Computed values

Calculations on an In atom (bonded to 6 O; to 5 O without the defect; 2.55 Å from the defect) at interstitial H (charge -1; as a hydroxyl; nearest metals Zn at 2.3 Å, Zn at 2.5 Å, In at 2.6 Å, In at 2.6 Å and Ga at 3.0 Å) in amorphous InGaZnO4 (cooled at 3 K/ps) with r²SCAN (remark: not checked against measurements; a learned potential made the glass; it may ionize in a larger cell; metals trap two of the electrons, and in HSE06 such forms are almost never as stable as charge +1; without the cell's charged background, about 0.2 eV higher per unit of positive charge; with the core hole its sign may differ) yield an initial-state In 1s binding-energy shift (relative to its element's mean in the defect-free film) of 0.34 eV and an initial-state In 1s binding-energy shift (relative to the same atom without the defect) of 0.30 eV.